Simulation summary

At the transition-state theory with Eckart tunneling on PBE0-D3(BJ)//ωB97X-D3(BJ) level, the gas-phase ligand exchange Ru(CH3)Cp(CO)2 + AlH3 → RuH(CH3)(CO)2 + AlH2Cp (remark: not checked against measurements; in ωB97M-V at 300 °C it's limited by the products' separation, so only an upper bound) shows a log10 of the rate constant in cm³ molecule⁻¹ s⁻¹ (100 °C, high-pressure limit) of -25.0, a log10 of the rate constant in cm³ molecule⁻¹ s⁻¹ (200 °C, high-pressure limit) of -21.0, a log10 of the rate constant in cm³ molecule⁻¹ s⁻¹ (300 °C, high-pressure limit) of -18.4 and a log10 of the rate constant in cm³ molecule⁻¹ s⁻¹ (400 °C, high-pressure limit) of -17.1.